{"compound": "Bi5SbSe2Te7", "space_group": "P1", "system": "I substituting for Se (next to 6 Bi), 1 in 4", "method": "r2SCAN+D3(BJ)", "remark": "doubtful", "substitution energy E_sub [eV]": 0.53}
{"compound": "chalcostibite CuSbS2", "system": "Ge incorporated on the S sublattice (Ge_S) (3-fold site), 1 in 16", "method": "r2SCAN+SOC", "remark": "doubtful", "substitution energy E_sub [eV]": 2.21}
{"compound": "CuNi3", "space_group": "Pmm2, orthorhombic", "system": "Au incorporated on the Ni sublattice (Au_Ni) (site 1 of 3), 1 in 24", "method": "PET-OMat-S (machine-learned potential)", "substitution energy E_sub [eV]": 0.31}
{"compound": "ζ′-SnAu5", "system": "Co incorporated on the Sn sublattice (Co_Sn), 1 in 4", "method": "HSE", "remark": "doubtful", "substitution energy E_sub [eV]": 0.30}
{"compound": "Pb5SSe4", "space_group": "I4/m, tetragonal", "system": "Sb incorporated on the Pb sublattice (Sb_Pb) (next to 2 S and 4 Se), 1 in 15", "method": "BEEF-vdW", "remark": "doubtful: it includes the strain energy of another functional's geometry", "substitution energy E_sub [eV]": 1.44}
{"compound": "211 MAX phase AlNb2C", "system": "Fe incorporated on the Nb sublattice (Fe_Nb), 1 in 16", "method": "HSE", "substitution energy E_sub [eV]": 2.17}
{"compound": "Cd2GeAs4", "space_group": "Pnma", "system": "Al substituting for Ge, 1 in 4", "method": "r2SCAN+rVV10+SOC", "remark": "doubtful: it includes the strain energy of another functional's geometry", "substitution energy E_sub [eV]": -0.42}
{"compound": "Ti2PdSi2", "space_group": "C2/m", "system": "Sn substituting for Si (next to 3 Pd, 1 Si and 5 Ti), 1 in 12", "method": "SG4", "substitution energy E_sub [eV]": 2.07}
{"compound": "Pt3ZrS3Se5", "space_group": "Pm, monoclinic", "system": "P incorporated on the S sublattice (P_S) (next to 2 Pt and 1 Zr), 1 in 6", "method": "HSE06+D3(BJ)", "remark": "doubtful: it includes the strain energy of another functional's geometry", "substitution energy E_sub [eV]": 1.52}
{"compound": "Pt7Ni", "space_group": "Fm-3m", "system": "Ag substituting for Ni, 1 in 4", "method": "GGA-PBEsol", "substitution energy E_sub [eV]": 0.18}
{"compound": "GdAgCu4", "space_group": "F-43m", "system": "Au substituting for Cu, 1 in 16", "method": "optPBE-vdW", "remark": "doubtful: it includes the strain energy of another functional's geometry", "substitution energy E_sub [eV]": -0.53}
{"compound": "BiCu2TlCl6", "space_group": "R-3, rhombohedral", "system": "Pb incorporated on the Bi sublattice (Pb_Bi), 1 in 4", "method": "GGA-PBEsol", "substitution energy E_sub [eV]": 0.03}
{"compound": "Sr5Ge2Si", "space_group": "I4/mcm, tetragonal", "system": "Pb incorporated on the Si sublattice (Pb_Si), 1 in 4", "method": "r2SCAN+SOC", "remark": "doubtful: it includes the strain energy of another functional's geometry", "substitution energy E_sub [eV]": -1.10}
{"compound": "InRu2Ta", "space_group": "P4/mmm, tetragonal", "system": "Sn incorporated on the In sublattice (Sn_In), 1 in 8", "method": "GGA-PBEsol", "substitution energy E_sub [eV]": 0.27}
{"compound": "Ga2AsSb", "space_group": "P3m1, trigonal", "system": "Al incorporated on the Ga sublattice (Al_Ga) (next to 4 Sb), 1 in 16", "method": "r²SCAN", "substitution energy E_sub [eV]": -0.01}
{"compound": "AlGa6As4Sb3", "space_group": "P1, triclinic", "system": "P incorporated on the As sublattice (P_As) (site 2 of 4), 1 in 8", "method": "SevenNet-0+D3(BJ) (machine-learned potential)", "substitution energy E_sub [eV]": -0.10}
{"compound": "La4Si2Sb", "space_group": "I-42d, tetragonal", "system": "Ga incorporated on the Si sublattice (Ga_Si), 1 in 8", "method": "r²SCAN", "substitution energy E_sub [eV]": 0.43}
{"compound": "Sc3Mg5", "space_group": "Cmmm, orthorhombic", "system": "Mn incorporated on the Sc sublattice (Mn_Sc) (14-fold site), 1 in 12", "method": "HSE", "substitution energy E_sub [eV]": 0.48}
{"compound": "alpha-Sn", "space_group": "Fd-3m", "system": "Br substituting for Sn, 1 in 32", "method": "MACE-MPA-0 (machine-learned potential)", "remark": "doubtful", "substitution energy E_sub [eV]": 0.12}
{"compound": "Zn5SSe2Te2", "space_group": "Cm, monoclinic", "system": "P incorporated on the Se sublattice (P_Se) (site 1 of 2), 1 in 6", "method": "GGA-PBEsol", "substitution energy E_sub [eV]": 1.54}
{"compound": "epsilon-VPO5", "space_group": "Cc, monoclinic", "system": "Si incorporated on the P sublattice (Si_P), 1 in 4", "method": "GGA-PBEsol", "substitution energy E_sub [eV]": 1.05}
{"compound": "beta-MoSi2", "space_group": "P6222", "system": "Pb substituting for Si, 1 in 18", "method": "r²SCAN", "remark": "doubtful", "substitution energy E_sub [eV]": 3.74}
{"compound": "Ga4In4P3As5", "space_group": "P3m1, trigonal", "system": "Al incorporated on the Ga sublattice (Al_Ga) (site 3 of 4), 1 in 12", "method": "HSE", "remark": "doubtful: it includes the strain energy of another functional's geometry", "substitution energy E_sub [eV]": -0.36}
{"compound": "2H-TaS2", "system": "Cl incorporated on the S sublattice (Cl_S), 1 in 16", "method": "rVV10", "substitution energy E_sub [eV]": -0.66}
{"compound": "Al5Ag", "space_group": "P3m1, trigonal", "system": "Cd incorporated on the Al sublattice (Cd_Al) (site 6 of 10), 1 in 40", "method": "HSE", "substitution energy E_sub [eV]": 0.66}
{"compound": "AlCoMn2", "space_group": "F-43m, cubic", "system": "Pt incorporated on the Al sublattice (Pt_Al), 1 in 8", "method": "PET-OMat-S (machine-learned potential)", "substitution energy E_sub [eV]": 1.57}
{"compound": "Y2RhNi3Ga4", "space_group": "C222", "system": "Hg substituting for Ga (site 1 of 3), 1 in 12", "method": "GGA-PBEsol", "substitution energy E_sub [eV]": 1.09}
{"compound": "MoWC2", "space_group": "Imm2, orthorhombic", "system": "Se incorporated on the C sublattice (Se_C) (next to 4 Mo and 2 W), 1 in 16", "method": "r²SCAN", "substitution energy E_sub [eV]": 2.92}
{"compound": "Rh2SrSiGe", "space_group": "Cmme, orthorhombic", "system": "Al incorporated on the Si sublattice (Al_Si), 1 in 6", "method": "HSE", "substitution energy E_sub [eV]": 0.15}
{"compound": "delafossite AgInO2", "space_group": "R-3m", "system": "Zr substituting for In, 1 in 7", "method": "HSE", "substitution energy E_sub [eV]": -4.43}
{"compound": "UBaSi2O8", "space_group": "Cmcm, orthorhombic", "system": "In incorporated on the Si sublattice (In_Si), 1 in 4", "method": "r²SCAN", "substitution energy E_sub [eV]": 7.29}
{"compound": "Sn2Si3", "space_group": "Cm, monoclinic", "system": "Sb incorporated on the Sn sublattice (Sb_Sn) (site 1 of 4), 1 in 12", "method": "GGA-PBEsol", "substitution energy E_sub [eV]": 0.60}